Computed values

We ran DFT-r2SCAN on tetragonal MgAgZn₂ (space group P4mm) and found that its average Bader volume of Mg is 6.2 Å³, its average Bader volume of Ag is 23.5 Å³ and its average Bader volume of Zn is 17.5 Å³. We ran DFT-r2SCAN on hexagonal LiSr₂CuP₂ (space group P6̄m2) and found that its average Bader volume of Li is 3.6 Å³, its average Bader volume of Sr is 19.1 Å³, its average Bader volume of Cu is 17.4 Å³ and its average Bader volume of P is 34.4 Å³. When Y2RhP (space group Amm2) is calculated with DFT-r2SCAN, the average Bader volume of Y is 15.4 Å³, the average Bader volume of Rh is 27.2 Å³ and the average Bader volume of P is 25.8 Å³. When orthorhombic Ag₄Zn₈In (space group Pmm2) is calculated with DFT-r2SCAN, the average Bader volume of Ag is 18.1 Å³, the average Bader volume of Zn is 14.5 Å³ and the average Bader volume of In is 23.9 Å³. We ran DFT-r2SCAN on Sr4AlSi3 (space group Pmm2) and found that its average Bader volume of Sr is 22.0 Å³, its average Bader volume of Al is 31.8 Å³ and its average Bader volume of Si is 37.7 Å³. We ran r2SCAN+rVV10 on tetragonal La₅AlTe₄ (space group I4/m) and found that its average Bader volume of La is 25.4 Å³, its average Bader volume of Al is 40.2 Å³ and its average Bader volume of Te is 42.7 Å³. When tetragonal BaYCo₄P₄ (space group P4/mmm) is calculated with DFT-r2SCAN, the average Bader volume of Ba is 24.9 Å³, the average Bader volume of Y is 13.8 Å³, the average Bader volume of Co is 11.6 Å³ and the average Bader volume of P is 18.4 Å³. When RbAg2(CO3)2 (space group P-1) is calculated with DFT-r2SCAN, the average Bader volume of Rb is 27.7 Å³, the average Bader volume of Ag is 20.9 Å³, the average Bader volume of C is 3.1 Å³ and the average Bader volume of O is 15.7 Å³. We ran DFT-r2SCAN on tetragonal Zr₂PdPtCu₂In₂ (space group P4̄m2) and found that its average Bader volume of Zr is 13.8 Å³, its average Bader volume of Pd is 20.5 Å³, its average Bader volume of Pt is 23.2 Å³, its average Bader volume of Cu is 15.2 Å³ and its average Bader volume of In is 17.8 Å³. When tetragonal Mg₃₀CoAlO₃₂ (space group P4/mmm) is calculated with r2SCAN+U, the average Bader volume of Mg is 4.4 Å³, the average Bader volume of Co is 11.1 Å³, the average Bader volume of Al is 3.3 Å³ and the average Bader volume of O is 13.9 Å³. When monoclinic ZnInGaSe₂S₂ (space group C2) is calculated with DFT-r2SCAN, the average Bader volume of Zn is 14.2 Å³, the average Bader volume of In is 19.8 Å³, the average Bader volume of Ga is 13.5 Å³, the average Bader volume of Se is 32.4 Å³ and the average Bader volume of S is 29.3 Å³. We ran DFT-r2SCAN on hexagonal PdTa₄S₈ (space group P6₃/mmc) and found that its average Bader volume of Pd is 15.8 Å³, its average Bader volume of Ta is 12.9 Å³ and its average Bader volume of S is 21.7 Å³. When cubic YTiFe₄ (space group F4̄3m) is calculated with DFT-r2SCAN, the average Bader volume of Y is 14.2 Å³, the average Bader volume of Ti is 12.7 Å³ and the average Bader volume of Fe is 15.9 Å³. When monoclinic Na₃ZrV₂Se₆ (space group C2/m) is calculated with DFT-r2SCAN, the average Bader volume of Na is 9.3 Å³, the average Bader volume of Zr is 13.3 Å³, the average Bader volume of V is 11.5 Å³ and the average Bader volume of Se is 32.8 Å³. We ran DFT-r2SCAN on monoclinic Ti₅Ta (space group Cm) and found that its average Bader volume of Ti is 15.6 Å³ and its average Bader volume of Ta is 26.5 Å³. We ran r2SCAN+rVV10 on monoclinic Rb₂ThSnTe₄ (space group P2/m) and found that its average Bader volume of Rb is 30.2 Å³, its average Bader volume of Th is 24.6 Å³, its average Bader volume of Sn is 26.4 Å³ and its average Bader volume of Te is 50.0 Å³.